Calculated properties

PbSn4Se5 (I4/mmm, no. 139), (100) surface plane, 8.6 Å slab by MACE-MPA-0 (machine-learned potential) -> surface energy 0.16 J/m2
Zr2Ag (I4/mmm, no. 139), (001) surface plane, 17.9 Å slab by r²SCAN (remark: doubtful: it includes the strain energy of another functional's geometry) -> surface energy 2.41 J/m2